First-principles data

near-interfacial oxygen vacancy in the GeO₂/Ge(001) system, 1.9 Å into the amorphous GeO2 from interface 1, total charge 0, reaction: Ge-Ge + HF → Ge-F + H-Ge / r2SCAN+rVV10 (remark: one path at one site in one model; an end point may not be fully relaxed; the products have a lower arrangement; not checked against measurements) / EFS − E(site⁰) − E(HF, gas): -0.03 eV